Calculated properties

When a single NbOBr$_{2}$ sheet adopting the NbOI$_{2}$ crystal structure (at -4% biaxial strain, relaxed from a polar start) is calculated with r²SCAN (remark: the same calculation in r2SCAN+rVV10 missed its lab check; it has no polar well), the polar displacement of the metals along the metal-oxygen chain axis is 0.000 Å.